{"compound": "elementary step Si2Cl6* → 2 SiCl3* on a CoSi(100) slab exposing both Co and Si and precovered with 2.6 CH2CHCH2/nm²", "system": "slab cell with a surface area of 1.17 nm²", "method": "rev-vdW-DF2", "remark": "this method missed its lab check on clean surfaces' barriers; it may split as it lands", "E_TS − E_IS, with the adsorbed reactant as initial state [eV]": 1.44}
{"compound": "amorphous ternary oxide containing gallium and zinc in a mole ratio of 5 to 1", "system": "Zn atom (bonded to 4 O; 3.08 Å from the defect) at interstitial H (charge -1; as a hydroxyl; nearest metals Ga at 2.3 Å, Ga at 2.4 Å, Ga at 2.6 Å, Ga at 2.7 Å and Zn at 3.1 Å)", "method": "LAK on r2SCAN geometries", "remark": "such values missed their lab check; a learned potential made the glass; metals trap two of the electrons", "⁶⁷Zn C_Q [MHz]": -19.9}
{"compound": "gaseous CoBr2", "system": "name: cobalt dibromide", "method": "binary-encounter-Bethe (BEB) theory on Hartree-Fock orbitals with an ωB97M-V threshold", "remark": "not checked against measurements", "Maxwellian electron-impact ionization rate coefficient at T_e = 2 eV [m³/s]": 2.6e-16}
{"compound": "4H-SiC(0001):H (1 H per top Si)", "system": "etch step (*C)3Si• + ClF3(g) → (*C)3SiF + ClF2(g) (the dangling bond taking F from ClF3), A_cell = 0.98 nm²", "method": "HSE06-D3(BJ)//r2SCAN+rVV10 with a CCSD(T) cluster correction", "remark": "this method missed its lab check on barriers; a state is metallic, and so sensitive to the k-mesh; a structure isn't fully relaxed; its electronic state is in doubt; no saddle was found; on the hexagonally stacked one of this polytype's two terraces; semilocal DFT tends to lower or remove radicals' barriers", "maximum energy increase from any state to any later state along the reaction path, counting desorption [eV]": 0.07}
{"compound": "amorphous In-Ga-Zn oxide (In:Ga:Zn = 2:1:3)", "system": "In atom (with a share of the trapped electrons; neighbours O at 2.23, 2.31 and 2.32 Å; nearest metal Zn at 3.07 Å; 4.09 Å from the defect) at interstitial H (charge -1; as a hydroxyl; nearest metals Zn at 2.3 Å, In at 2.5 Å, Zn at 2.6 Å, In at 2.8 Å and In at 2.8 Å)", "method": "r2SCAN", "remark": "a learned potential made the glass; it may ionize in a larger cell; metals trap two of the electrons, and in HSE06 such forms are almost never as stable as charge +1", "Δn_s in the atomic sphere relative to the same atom without the defect": 0.31}
{"compound": "amorphous In-Ga-Zn oxide (In:Ga:Zn = 4:1:1)", "system": "O atom (neighbours Ga at 1.89 Å (which has 5 O), In at 2.07 Å (5 O), In at 2.24 Å (5 O)), defect-free, quenched sample 5, 1 eV broadening, energy scale calibrated to ZnO's measured peak", "method": "r2SCAN with half a core hole", "remark": "such values missed their lab check; a learned potential made the glass", "X-ray absorption peak energy E_p (O K edge, 5th of 5 peaks) [eV]": 544.3}
{"compound": "hexagonal WC", "space_group": "P-6m2", "system": "vacancy-mediated migration of tin, substitutional on the W site, paired with a W vacancy, chemical potentials limited by the elemental phases or spontaneous vacancy formation, competing compounds neglected", "method": "r2SCAN", "remark": "this method missed its lab check; diffusion in real samples may be far faster", "activation energy of diffusion with equilibrium vacancies, W-rich [eV]": 9.77, "activation energy of diffusion with equilibrium vacancies, C-rich [eV]": 9.31}
{"compound": "α-Al2O3", "space_group": "R-3c", "system": "Ga on Al's site next to La on Al's site, charge -1, spin 1/2, about C1 symmetry, nucleus: O with 3 Al at 1.79 to 1.91 Å and 1 Ga at 2.00 Å, 2.0 Å from the atom with the most spin", "method": "r2SCAN on HSE06 geometries", "remark": "this charge is never the stable one", "¹⁷O quadrupolar coupling constant C_Q [MHz]": 1.66, "integrated spin magnetization in the atom's Voronoi volume [electrons]": 0.099}
{"compound": "breaking of the In-P bond in a cluster model of InP, In(OH)2(H2O)-PH2, on reaction with HF in the aqueous phase", "system": "1 M etchant, 4 extra explicit solvent waters, competing path to the lowest found, bond from metal to incoming group forms first", "method": "ωB97M-V/SMD//B3LYP-D4", "remark": "this method missed its lab check; the metal has fewer neighbors than in many solids, so may react far more easily than its film; the metal may hold too few waters; ωB97M-V's barriers on metals are below measured ones", "Gibbs energy of activation at 25 °C taken as the largest increase from the reactants or any preceding minimum [kJ mol⁻¹]": 95.9}
{"compound": "the transition state for diffusion of H into the Si/Ti-terminated C54-TiSi2(131) surface", "system": "axes a < b < c, the most weakly bound atom of an adsorbed layer of 9.5 H atoms/nm² (7 per cell), with the others left on the surface, between its most stable site up to 2.15 Å deep and that 2.15 to 4.3 Å deep", "method": "rev-vdW-DF2", "frequency ν of the softer of the two H vibrations perpendicular to the diffusion path, host held fixed [cm-1]": 1222, "higher of the two H vibrational frequencies perpendicular to the path (host atoms fixed) [cm-1]": 1629}
{"compound": "Ga dangling bond (backed by three N) with added NH2 near the interface of HfO2 on GaN(0001)", "system": "d = 0.7 Å into GaN, interface 1: Ga-polar GaN(0001)/HfO2", "method": "r2SCAN", "remark": "one site in one model; the site was built around H, so may be tight; a lower structure may be missing; its depth differs with its charge; not checked against measurements", "binding energy (positive if bound) relative to a free NH2 radical, charge +1 before and after [eV]": 1.80}
{"compound": "amorphous ternary oxide containing indium and zinc in a mole ratio of 1 to 5", "system": "O atom (bonded to 5 Zn; to 4 Zn without the defect; 2.70 Å from the defect) at an O vacancy (charge 0; the missing O was bonded to 4 Zn; nearest metals Zn at 1.6 Å, Zn at 1.8 Å, Zn at 1.8 Å, Zn at 2.2 Å and Zn at 2.7 Å)", "method": "LAK on r2SCAN geometries", "remark": "such values missed their lab check; a learned potential made the glass; it may ionize in a larger cell", "C_Q (e²qQ/h) of ¹⁷O [MHz]": 2.99}
{"compound": "Rh(111) + 1.3 I/nm² (adsorbed on the bare surface)", "system": "0.75 nm² slab cell", "method": "r2SCAN+rVV10", "remark": "from a provisional projection; its electronic state is in doubt; r2SCAN+rVV10's magnetism here may be an artefact", "average I-Rh ICOHP for added I at an fcc hollow site bonded to 3 Rh [eV]": -1.89, "ICOBI_avg(I–Rh) for fcc-hollow I adatoms each bound to 3 Rh": 0.33}
{"compound": "near-interface O vacancy in a-SiO2/β-Ga2O3(-201)", "system": "1.7 Å into the β-Ga2O3 from interface 2, at a site bonded to 3 Ga, Fermi level at the VBM of β-Ga2O3, against O2 molecules", "method": "HISS", "remark": "one site in one model; not checked against measurements", "ΔH_f (q = 0) [eV]": 4.21}
{"compound": "the gas-phase ligand exchange CoCl2 + SiH2Cl2 → CoHCl + SiHCl3", "method": "transition-state theory with Eckart tunneling on CCSD(T)//ωB97X-D3(BJ)", "remark": "not checked against measurements; its basis overbinds saddles with such heavy atoms, so the barrier is probably too low", "base-10 logarithm of the limiting high-pressure rate constant k_∞ in cm³ molecule⁻¹ s⁻¹ at 100 °C": -21.2, "base-10 logarithm of the limiting high-pressure rate constant k_∞ in cm³ molecule⁻¹ s⁻¹ at 200 °C": -19.6, "base-10 logarithm of the limiting high-pressure rate constant k_∞ in cm³ molecule⁻¹ s⁻¹ at 300 °C": -18.6, "base-10 logarithm of the limiting high-pressure rate constant k_∞ in cm³ molecule⁻¹ s⁻¹ at 400 °C": -17.8}
{"compound": "Zn_Si near the interface of an a-SiO2 layer on a-InGaZnO4 (model #2)", "system": "at a depth of 1.6 Å in amorphous SiO2 from interface 2, 4-fold coordinated by O", "method": "r2SCAN", "remark": "one site in one model; a metastable level in HSE06; includes a wider rearrangement of the stack; not converged with the cell's size; the same calculation in HSE06 missed its lab check", "(0/-1) charge transition level above the a-InGaZnO4 VBM [eV]": 0.67, "(-1/-2) charge transition level above the a-InGaZnO4 VBM [eV]": 0.04}
{"compound": "TaN", "space_group": "P-62m", "system": "Hf migration by the vacancy mechanism, on Ta's site, paired with a vacancy of Ta, rich limits set by the pure elements or spontaneous vacancies, ignoring other compounds", "method": "optB86b-vdW on r2SCAN geometries", "remark": "the same calculation in r2SCAN missed its lab check; may not be converged with the cell's size; diffusion in real samples may be far faster", "activation energy of diffusion with equilibrium vacancies, Ta-rich [eV]": 6.56, "activation energy of diffusion with equilibrium vacancies, N-rich [eV]": 3.88}
{"compound": "unsupported (001) nanosheet comprising 6 cationic layers of orthorhombic Pca21-Hf0.5Zr0.5O2", "system": "polar axis ∥ c, Hf–Zr alternating planes, 1×2 cell, 2(OH⁻ on +P face + H⁺ on −P face), 2 Nd on Hf and 1 V_O per 53 Å² cell, dopants at the −P surface, in its outermost cation layer", "method": "r2SCAN+rVV10", "remark": "this method missed its lab check; the doped film is only metastable with the dopants in the middle; includes a rearrangement of a face with the dopants in the middle", "energy of segregation from the centre of the film (negative if favourable) [eV per Nd]": -0.628}
{"compound": "aqueous complexation reaction [Cr(C3H4N2)(H2O)5]3+ + C3H4N2 = [Cr(C3H4N2)2(H2O)4]3+ + H2O", "system": "ligand, in any protonation state: imidazole", "method": "ωB97M-V/C-PCM//B3LYP-D4 with no outer waters", "remark": "the same calculation in ωB97M-V/SMD missed its lab check", "log stability constant (log₁₀ K) at 25 °C": 9.5}
{"compound": "Ta3N5 (amorphous)", "system": "reaction Ta-N + NH3 → Ta-NH2 + H-N of one molecule with one Ta-N bond, at one 2.06 Å bond picked as typical, with the attacked Ta bonded to 5 N, and the leaving N to 4 Ta at angles of 100°, 112° and 134° to the bond, with the molecule beside it, before it reacts", "method": "r2SCAN+rVV10", "remark": "a learned potential made the glass; other bonds change too", "d(Ta–N) between the attacked and leaving atoms [Å]": 2.06, "distance between the attacked Ta and the N of the molecule [Å]": 3.43, "distance d(N–H) between the molecule's N and the H being transferred [Å]": 1.03, "separation between the departing nitrogen and the hydrogen being transferred [Å]": 2.59}
{"compound": "bixbyite-phase In2O3 (111) surface after fluorination (3.4 × 10¹⁴ bridging F atoms/cm²)", "system": "C atom (in C3H9Si; bonded to 3 H and Si; one of 3 alike) of reacted SiMe3Cl (split into C3H9FSi (with F from the slab, with no bond to the surface) and Cl (on In)), adsorbate coverage of 0.56 per nm²", "method": "r2SCAN ΔSCF on r2SCAN+rVV10 geometries", "remark": "not checked against measurements; other products may be lower", "C 1s CLS (ref.: C bonded to 3 H and 1 Si in gas-phase TMSCl) [eV]": -0.31, "ΔBE_initial(C 1s) vs. C bonded to 3 H and Si in gas-phase SiMe3Cl [eV]": 0.68, "core-hole screening contribution to the carbon 1s shift relative to C bonded to 3 H and Si in gaseous Me3SiCl [eV]": -0.99}
{"compound": "amorphous phase of In-Ga-Zn-O with 2:1:1 cation stoichiometry", "system": "O atom (bonded to 2 In, 1 Ga and 1 Zn; 2.86 Å from the defect) at interstitial H (charge +1; as a hydroxyl; nearest metals Zn at 2.5 Å, In at 2.6 Å, Zn at 2.7 Å, Ga at 2.9 Å and Zn at 2.9 Å)", "method": "LAK on r2SCAN geometries", "remark": "such values missed their lab check; a learned potential made the glass; includes a lasting rearrangement of the glass", "C_Q (e²qQ/h) of ¹⁷O [MHz]": -1.33}
{"compound": "β-Si3N4(0001) with NH2 and NH coverages of 6.0 and 6.0 nm⁻²", "system": "band of the C-H stretch of CH bonded to two C and Ru (5 modes per cell) at the reacting site after the step N-H* + RuCp2 → N-Ru(C5H5)* + CpH, 1.5 nm² per periodic cell", "method": "r2SCAN+rVV10", "remark": "such values missed their lab check in r2SCAN+rVV10; the product may have lower forms", "harmonic frequency ω of the band's lowest-frequency mode [cm-1]": 3187, "harmonic wavenumber of the highest mode in the band [cm-1]": 3215}
{"compound": "the aqueous oxidation of the Si-H bond of SiH2(GeH3)-H (a cluster model of SiGe) by ClO⁻", "system": "3 further explicit waters, etchant at 1 mol/L, multistep oxidation", "method": "ωB97M-V/SMD//B3LYP-D4", "remark": "this method missed its lab check; the change with temperature is unreliable; only the oxidant's O transfer was searched, and its Cl transfer may be much faster", "Gibbs energy of activation at 80 °C taken as the largest increase from the reactants or any preceding minimum [kJ mol⁻¹]": 101.7, "log10 of the per-bond transition state theory rate in s⁻¹ at 80 °C in 1 M etchant": -2.2}
{"compound": "substitutional gallium (Ga_Hf) near the interface in an amorphous HfO2-on-InGa3Zn2O8 stack, both layers amorphous", "system": "at a depth of 0.8 Å in amorphous HfO2 from interface 2, 6-fold coordinated by O", "method": "HISS", "remark": "one site in one model; involves a charge at which the stack's own anions bond to each other; the same calculation in HSE06 missed its lab check", "spacing of the (q/q−1) and (q+1/q) charge transition levels, U_eff = ε(q/q−1) − ε(q+1/q), at q = 0 [eV]": -1.35}
{"compound": "CdF2 (111)", "system": "reaction CdH* + F* → Cd vacancy + CdHF(g) at a top Cd atom (originally bonded to 7 F), 1.50 nm² slab cell", "method": "HSE06-D3(BJ)//r2SCAN+rVV10", "remark": "not checked against measurements; a state may be metastable", "etch product desorption energy [eV]": 2.81}
{"compound": "Ni_Si in TiSi(210) (Si/Ti-terminated, site depth 5.0 Å)", "system": "cell axes ordered b < c < a", "method": "r2SCAN+rVV10 on rescaled rev-vdW-DF2 geometries", "remark": "the same calculation in rev-vdW-DF2 missed its lab check on pure metals", "substitutional incorporation energy of Ni from its ferromagnetic elemental solid, with the displaced Si placed in solid Si [eV]": 0.94}
{"compound": "amorphous SiO2 with 4.1 OH/nm²", "system": "band of the Si-O stretch of OH bonded to Si (mixed with the motion of the slab's own bonds; one mode per cell) at the reacting site after the step O-H* + (O)2Hf(C5H5)(NMe2)* → (O)3Hf(C5H5)* + HNMe2 (earlier: HfCp(NMe2)3 binds at O-H and loses NMe2 as HNMe2, then the grafted group loses NMe2 as HNMe2 to another O-H), 1.5 nm² per periodic cell", "method": "r2SCAN+rVV10", "remark": "one small patch, and a learned potential made the glass; the product may have lower forms", "mean internuclear distance r of the bonds taking part in the stretch [Å]": 1.615, "axial component of the bond's Cartesian interatomic force constant [eV/Å²]": 28.7, "participation of the named motion in the band [%]": 71}
{"compound": "wurtzite-phase GaN(0001) capacitor with MoO2-terminated SrMoO3(001) top and bottom electrodes shorted together", "system": "8 cation planes thick, cubic perovskite SrMoO3 strained to fit the film, abrupt single-domain model, at the interface that the polarization points toward", "method": "r2SCAN+rVV10", "remark": "not checked against measurements", "areal number density of film N to electrode Mo contacts [per nm²]": 1.3, "shortest distance from a film nitrogen atom to an electrode molybdenum atom [Å]": 2.65, "mean interfacial bond length between film N and electrode Mo [Å]": 2.65}
{"compound": "gaseous TaCl4Br", "system": "name: bromotetrachlorotantalum", "method": "binary-encounter-Bethe (BEB) theory on G0W0 levels//ωB97X-D3(BJ)", "remark": "not checked against measurements", "total electron impact ionisation cross-section at 100 eV [Å²]": 20.9, "total electron impact ionisation cross-section at 200 eV [Å²]": 16.0, "total electron impact ionisation cross-section at 500 eV [Å²]": 9.14, "total electron impact ionisation cross-section at 1000 eV [Å²]": 5.47}
{"compound": "fluorinated (-111) face of monoclinic-phase HfO2 carrying 18.3 fluorine atoms per square nanometer", "system": "surface Hf atom (bonded to 5 F and 2 O, and to Cl of the adsorbate; 1.1 Å below the adsorbate-free surface's top heavy atom) beside intact adsorbed AlCl3, adsorbate coverage of 0.76 per nm²", "method": "r2SCAN ΔSCF on r2SCAN+rVV10 geometries", "remark": "its lab check passed, but had no case like this; the surface is metastable, as it has a lower form; its calibration, in a metal, may not carry over; a bond of the surface opens; less sure, as electrons probably drifted into a level that the hole pulls down; less sure for a transition metal in a compound", "Hf 4f7/2 BE (vs. E_vac of the adsorbate-free surface, one-point calibration to experiment) [eV]": 25.89}
{"compound": "clean (010)-oriented NiSi surface (Pnma convention, b shorter than a and c)", "system": "surface Si atom (bonded to 4 Ni and Si, and to Si of the adsorbate; 0.1 Å above the adsorbate-free surface's top heavy atom) beside intact adsorbed SiI4, adsorbate coverage of 0.89 per nm²", "method": "r2SCAN on r2SCAN+rVV10 geometries", "remark": "the thin slab distorts; the surface is metastable, as it has a lower form; partly dissociated, with a bond stretched by over 18%; at best metastable, as a reacted form is lower", "Bader effective charge of silicon in the ground state [e]": 0.38, "Bader charge of Si with the core hole (hole charge included) [e]": -0.57}